At the DFT (PBEsol) level, a (001) film of Mg2ZnO3 (about 13 Å thick ({100} on the underlying cubic axes), with Cu for the outermost Zn) shows a work function of 5.4 eV. At the DFT (PBEsol) level, hexagonal WRuB$_{4}$(11$\bar{2}$0) surface (P$\bar{6}$m2) (5.8 Å thick) shows a work function of 4.8 eV.